First-principles data

Measurements on TiO2 (rutile, P42/mnm) find a mean surface energy of 2.2 J/m² (anhydrous surface).
Q: What does r2SCAN give for the (410) face of TiO<sub>2</sub> in Pbca?
A: The surface energy is 1.17 J/m².

Task: estimate the r2SCAN result for LiB4 in P2/m (remark: with most of the surface rearranged).
Answer: mean surface energy of the equilibrium shape 1.87 J/m², share of the equilibrium shape on its main form of face 25 %, flatness of the equilibrium shape 1.05, elongation of the equilibrium shape 1.07, sphericity of the equilibrium shape 0.94 and formation energy of a 5 nm particle -0.050 eV per atom

Task: estimate the r2SCAN result for the (301) face of Pd<sub>4</sub>Ag<sub>4</sub>Au in I4/mmm (slab: large).
Answer: adsorption energy of H by r2SCAN -0.54 eV, adsorption energy of S by r2SCAN -1.15 eV and adsorption energy of H less that of S by r2SCAN 0.61 eV

Task: estimate the r2SCAN result for Sc<sub>8</sub>Zr<sub>7</sub>N<sub>6</sub> in R-3m.
Answer: shear modulus 66 GPa and Young's modulus 167 GPa

Task: estimate the r2SCAN result for the (100) surface of LiMg4RhF12 in I41md.
Answer: ionization energy 8.16 eV

Task: estimate the r2SCAN result for Na<sub>4</sub>Mg<sub>4</sub>CoBi<sub>3</sub> in C2/m.
Answer: largest atomic moment 1.94 μB, magnetisation 0.00 T, size of the spin polarisation at Fermi level 0.00 % and lead of parallel spins over the best other order -14 meV per magnetic atom

Q: What does r2SCAN give for Ti<sub>2</sub>CoSi<sub>2</sub> in C2/m?
A: The largest atomic moment is 0.69 μB, the magnetisation is 0.00 T, the size of the spin polarisation at Fermi level is 0.00 % and the lead of parallel spins over the best other order is -13 meV per magnetic atom.

Task: estimate the r²SCAN+rVV10 result for Na2CS3 in C2/c.
Answer: theoretical band gap 1.39 eV